We ran optB88-vdW//rev-vdW-DF2 on the reaction Cu(dmap)2* → Cu(dmap)* + dmap* on Al-terminated θ-CuAl2(001) precovered with 16.4 H per nm² (1.83 nm² cell, dmap: 1-dimethylamino-2-propoxide) (remark: the same calculation in rev-vdW-DF2 missed its lab check on clean surfaces' barriers; the surface itself rearranges; the layer rearranges into a higher form than its reference, and a lower one may exist; may include a further rebuilding of the surface; the clean surface's value is doubtful; it binds differently on the clean surface; the top lies below the separated reactants or products) and found that its ΔETS relative to the clean surface (gas-phase reference for both) is 1.16 eV.

When one impact of a neutral 25 eV Ar atom on rearranged form of bare monoclinic HfO2(001) (incident along the normal, aimed at a point 0.1 Å from the highest Hf atom, on a line that passes 1.72 Å from O at the top and 0.10 Å from Hf 0.9 Å below the top, slab at 0 K, depths below the host's highest atom, negative above it) is calculated with r2SCAN molecular dynamics (remark: one trajectory, not a mean), the slab KE at t = 1.2 fs is 0.00 eV, the slab KE at t = 7.1 fs is 0.00 eV, the slab KE at t = 13 fs is 0.00 eV, the slab KE at t = 18.9 fs is 0.04 eV, the slab KE at t = 26.2 fs is 0.63 eV and the slab KE at t = 30.2 fs is 3.17 eV.

When the aluminum self-interstitial (Al_i) in alpha-alumina (total spin moment of 0 μB in the +3 charge state and 1 μB in the +2 charge state) is calculated with r²SCAN (remark: one charge is never the lowest (negative U); from an extrapolated curve; such values missed their lab check), the structural relaxation energy of the q = +2 state from the atomic positions of the q = +3 state is 2.87 eV and the dimensionless Huang–Rhys coupling constant S for the defect relaxing in charge state +2 from its charge +3 geometry is 48.

We ran r2SCAN molecular dynamics on a recoiling W atom in WS2 (2H polytype, bonded to 6 S, 150-atom cell at 0 K, at r2SCAN+rVV10's lattice, kicked about 3° off [10-10], 65° from pointing at a bonded neighbour, on a line that passes 1.4 Å from the W atom 2.8 Å ahead) (remark: not checked against measurements) and found that its total formation energy of the relaxed defects left by a recoil of 35.7 eV is 10.08 eV and its total formation energy of the relaxed defects left by a recoil of 106 eV is 10.08 eV.

When a Zn atom (bonded to 4 O at 1.93 to 2.03 Å) in amorphous gallium zinc oxide with an atomic Ga:Zn ratio of 1:1 (pristine structure from quench run 8) is calculated with LAK on r2SCAN geometries (remark: such values missed their lab check; a learned potential made the glass), the ⁶⁷Zn quadrupole coupling C_Q (eQV_zz/h) is 22.3 MHz.

We ran optB88-vdW//rev-vdW-DF2 on the reaction HfCpCl3* + H* → HfCl3* + CpH* on Si-terminated HfSi(210) (axes b < c < a) (remark: this method puts whole depositions too far uphill) and found that its reaction energy E_rxn, non-interacting separate adsorbates is 0.65 eV.

When a polar Pca2_1 Hf0.5Zr0.5O2(001) slab between the (110) faces of two molybdenum electrodes shorted together (8 cation planes thick, ordered alloy, bcc Mo strained to fit the film, abrupt single-domain model, polarization counted from cubic fluorite, with W in place of all the outermost cations and 1 O added for each outermost cation at its top interface, at the bottom electrode) is calculated with TASK on r2SCAN+rVV10 geometries (remark: the same calculation in r2SCAN+rVV10 missed its lab check; includes any change in the interface's bonding), the ΔΦB for electrons (P away from electrode − P toward electrode) is 0.16 eV.

When HI on Mo3Si(110) with Si termination and an I precoverage of 6.7 per nm² (surface cell area 1.35 nm²) is calculated with optB88-vdW//rev-vdW-DF2 (remark: the same calculation in rev-vdW-DF2 missed its lab check on clean surfaces), the adsorption energy E_ads (negative = bound) is -0.34 eV.

We ran r2SCAN+rVV10 on the reaction Si2Cl6(g) → SiCl3* + SiCl3* (dissociative adsorption; SiCl3 goes to the Si rest atom and SiCl3 to the Si adatom) at an adatom and the nearest rest atom (bare Si and bare Si) on clean Si(111)-2×2 with adatoms (1.54 nm² cell) and found that its change in zero-point energy from the separated reactants to the product is 0.05 eV.

We ran RPBE + harmonic transition-state theory on rescaled rev-vdW-DF2 geometries and vibrations on indiffusion of atomic nitrogen at the nickel/silicon-terminated NiSi(010) surface (axis order b < a < c, weakest-bound atom of the adsorbed N layer, 5.2 nm⁻² or 3 per cell, with the others on the surface, most stable surface site to most stable site (depth ≤ 2.15 Å)) (remark: not checked against measurements) and found that its log₁₀[k(200 °C)/s⁻¹] is -12.3, its log₁₀[k(300 °C)/s⁻¹] is -7.8 and its log₁₀[k(400 °C)/s⁻¹] is -4.7.

We ran DD-r2SCAN on zirconium on the aluminum site adjacent to zirconium on the aluminum site (ZrAl–ZrAl) in aluminum nitride (most stable configuration of each charge state) (remark: not checked against measurements) and found that its relaxation volume for q = +1, EF at the VBM is 18.5 Å³, its relaxation volume in charge state +1 with the Fermi level at the conduction band minimum is 25.5 Å³, its sensitivity of the defect formation energy to biaxial tensile strain in the (001) plane, charge state +1, electron chemical potential at the VBM is -335 meV/%, its dE_f/dε for uniaxial stress ∥ [100] (ε > 0 in tension, q = +1, EF = E_VBM, min. over orientations) is -134 meV/% and its upper limit over orientations of the formation energy vs. tensile strain slope, uniaxial stress along [100], charge +1, Fermi energy at the valence band edge is -90 meV/%.

When the band of the rock of CH3 bonded to C (mixed with the torsion of CH3 bonded to C; skeletal bend at CH bonded to two C and N; the 8th highest in wavenumber of 8 such; one mode per cell) at the reacting site after the step SiH3(NiPr2) → SiH3* + NiPr2* on Mo(110) (clean) (cell area 1.1 nm²) is calculated with r2SCAN+rVV10 (remark: not checked against measurements; the product may have lower forms), the infrared intensity I⊥ (per cell, field perpendicular to the surface plane) is 0.0 km/mol.

We ran TASK on an N dangling bond (backed by two Si and one Ga) near the interface of Si3N4 on the polar faces of GaN (1.4 Å into the amorphous Si3N4 from interface 1, the Ga face, (0001), of GaN against Si3N4) (remark: one site in one model; shallow levels aren't counted; the carrier is trapped on other atoms nearby) and found that its energetically favoured charge state with EF at the top of the GaN valence band is 0.00 e and its most stable defect charge when the Fermi energy is at the bottom of the GaN conduction band is -1 e.

We ran ωB97X-D3(BJ) on the gas-phase insertion AlF3 + SiHCl → Al(SiHClF)F2 and found that its ΔS‡(298 K, 1 bar) relative to separated reactants on the singlet surface is -149.0 J/(mol K) and its ZPVE term in the enthalpy barrier for the singlet channel with respect to infinitely separated reactants is 5.8 kJ/mol.

When an adatom of F on free-standing monolayer GeSe (puckered) is calculated with r2SCAN+rVV10 (remark: one charge is never the lowest in HSE06 (negative U); such values missed their lab check), the transition level ε(0/1+) measured from the VBM is 0.56 eV, the transition level ε(0/1+) measured down from the CBM is 1.05 eV, the CTL (+1/0) w.r.t. vacuum is -4.43 eV, the transition level ε(1−/0) measured from the VBM is 0.47 eV, the transition level ε(1−/0) measured down from the CBM is 1.14 eV and the CTL (0/-1) w.r.t. vacuum is -4.52 eV.

We ran r2SCAN-D4//ωB97X-D3(BJ) on the bimolecular gas-phase exchange GeH4 + TiCl4 → GeH3Cl + TiHCl3 (remark: not checked against measurements) and found that its enthalpy of reaction at 298 K is 121.5 kJ/mol.

We ran HSE06 ΔSCF on r2SCAN+rVV10 geometries on a C atom (bonded to 3 H and O) of intact adsorbed MeOH on bare (010)-oriented β-Ga2O3 surface (surface coverage 0.73 nm⁻²) (remark: not checked against measurements; the surface is metastable, as it has a lower form) and found that its shift in carbon 1s binding energy from that of C bonded to 3 H and O in methanol vapor is 0.16 eV.

We ran LAK with a full core hole on r2SCAN geometries on an O atom (neighbours In at 2.08 Å (which has 5 O), In at 2.18 Å (5 O), In at 2.24 Å (6 O), In at 2.53 Å (6 O); 1.98 Å from the defect) at an O vacancy (charge +2; the missing O was bonded to 3 In; nearest metals In at 2.0 Å, In at 2.0 Å, In at 2.2 Å, In at 3.4 Å and In at 3.4 Å) in amorphous indium zinc oxide with an atomic In:Zn ratio of 2:1 (remark: such values missed their lab check; a learned potential made the glass) and found that its shift in the O K-edge absorption threshold with respect to the same atom without the defect is 0.03 eV and its centre-of-gravity shift of the O K-edge absorption spectrum with respect to the same atom in the defect-free cell is -0.40 eV.

We ran r²SCAN on an O atom (bonded to 1 Ga and 2 Zn; to 1 Ga and 3 Zn without the defect; 2.53 Å from the defect) at an O vacancy (charge +2; the missing O was bonded to 1 Ga and 2 Zn; nearest metals Zn at 2.2 Å, Ga at 2.7 Å, Zn at 2.8 Å, Zn at 3.0 Å and Ga at 3.5 Å) in non-crystalline InGaZnO4 formed by cooling at 3 kelvin per picosecond (remark: not checked against measurements; a learned potential made the glass; includes a lasting rearrangement of the glass; without the cell's charged background, about 0.2 eV higher per unit of positive charge; with the core hole its sign may differ) and found that its initial-state contribution to the O 1s binding energy shift from the average over O atoms in the defect-free film is 0.20 eV and its defect-induced initial-state shift in the O 1s binding energy of the same atom is 0.18 eV.

We ran binary-encounter-Bethe (BEB) theory on G0W0 levels//ωB97X-D3(BJ) on gaseous BMe2(NEtMe) (name: (ethylmethylamino)dimethylborane) (remark: not checked against measurements) and found that its total EI cross section (70 eV) is 19.8 Å², its total EI cross section (100 eV) is 19.2 Å², its total EI cross section (200 eV) is 15.1 Å², its total EI cross section (500 eV) is 8.78 Å² and its total EI cross section (1000 eV) is 5.30 Å².

We ran HSE06 on r2SCAN geometries on an O atom (bonded to 1 Ga and 2 Zn; 2.75 Å from the defect) at an O vacancy holding one H (charge -1; as H on metal; the missing O was bonded to 4 Zn; nearest metals Zn at 1.6 Å, Zn at 1.7 Å, Zn at 1.7 Å, Zn at 2.2 Å and Zn at 3.5 Å) in amorphous gallium zinc oxide with an atomic Ga:Zn ratio of 1:5 (remark: such values missed their lab check; a learned potential made the glass; metals trap two of the electrons, and in HSE06 such forms are almost never as stable as charge +1; the sign means little, as η is near 1) and found that its ¹⁷O quadrupole coupling C_Q (eQV_zz/h) is -5.06 MHz.

When Rh interstitial in a-La2Si2O7 (charge state +1, averaged over cells) is calculated with r²SCAN (remark: a learned potential made the glass), the Bader atomic charge of Rh at the migration starting point is 0.51 e, the M_tot (initial state of migration) is 0.0 Bohr magnetons, the nearest-neighbor distance of Rh in the initial state of migration is 2.05 Å and the distortion energy of the amorphous matrix in the initial state of migration is 1.35 eV.

We ran HSE06 at r2SCAN's lattice on hydrogen in an interstitial position adjacent to hydrogen in an interstitial position (H_i–H_i) in cubic yttrium oxide (Ia-3, cubic) (charge 0, C1 symmetry, local vibrational mode: the 2nd highest of 6) (remark: the structure may be metastable in r2SCAN) and found that its vibrational frequency in the harmonic approximation is 1238 cm^-1.

When one Kr atom in amorphous Ta2O5 network (at one cell's bottleneck, in a ring of 6 Ta and 6 O atoms, centred 1.66 Å from the nearest atom of the undisturbed glass, closest contact Kr to O 2.50 Å) is calculated with PBE0-D3(BJ) on r2SCAN+rVV10 geometries (remark: not checked against measurements; a learned potential made the glass; bonds of the glass change; one of the path's saddles is unconfirmed, so the barrier may be too low), the percolation barrier for permeation through the glass, measured from the free gas is 4.45 eV and the diffusion barrier (highest point on the lowest-barrier path through the glass, relative to the lowest-energy site) is 3.34 eV.